DFT results

Task: estimate the DFT (r2SCAN) result for the (210) face of Pt₂Ge₃ (Pnma, no. 62) (slab: large).
Answer: adsorption energy of O by r2SCAN 0.09 eV, adsorption energy of CO by r2SCAN -1.10 eV and adsorption energy of O less that of CO by r2SCAN 1.198 eV